First-principles data

formula & system & theory & remark & activation barrier (from the adsorbed state) [eV] & transition-state energy (relative to the separated reactants) [eV] & reverse barrier [eV] & overall barrier (largest rise from any state to a later one) [eV] \\
\hline
α-quartz SiO2(0001) with 9.7 F per nm² & etch step (*O)2SiF2 + Cl2(g) → (*O)SiClF2 + *OCl (Cl2 breaking the Si-O back bond), 1.44 nm² cell & ωB97M-V//r²SCAN+rVV10 with a CCSD(T) cluster correction & r2SCAN+rVV10 missed its lab check on barriers; a lower path may exist & 3.28 & 3.09 & 1.13 & 3.28 \\